Calculated properties

| Formula | Case | Method | D(E) averaged from about 0.2 eV below to about 0.2 eV above E_F [states/eV per atom] | Average Fermi velocity [10⁵ m/s] | Strain-induced change in total energy [meV per atom] | Shearing stress (τ) [GPa] |
|---|---|---|---|---|---|---|
| 3R-niobium disulfide | +0.75% shear strain between [0001] and [11-20] | GFN1-xTB (tight binding) | 1.401 | 1.160 | -0.046 | -0.116 |